PBE+D3 predicts that a 2D sheet of monoclinic BiSbSeTe₂ (space group P2/m) (2 layers) has a calculated minimum direct energy gap of 0.540 eV.
HSE06@PBE predicts that rhombohedral TlYS₂ (space group R3̄m) has a calculated VBM–CBM gap of 2.03 eV.
PBEsol predicts that the (112̄0) facet of rhombohedral Y₂CSe (space group R3̄m) (3.7 Å film) has a mean NN distance of 2.359 Å, an extent of the slab's atomic coordinates along the surface normal of 2.541 Å and a shortest nearest-neighbor distance of 2.208 Å.
r2SCAN gives the (001) surface of Cs3HF2 (space group Immm) (12.8 Å film) an extent of the slab's atomic coordinates along the surface normal of 10.88 Å and a shortest nearest-neighbor distance of 2.880 Å.